{"formula": "Ti4CoNiAl5", "sg": "Pm", "case": "under biaxial strain of -3% in the (010) plane", "xc": "r²SCAN", "mean atomic volume [Å³ per atom]": 14.8}
{"formula": "K3Ag3SbAs", "sg": "R3m", "case": "at 1.5 GPa", "xc": "HISS", "calculated minimum vertical band gap [eV]": 1.864, "median of the energy distribution of optical transitions [eV]": 3.805}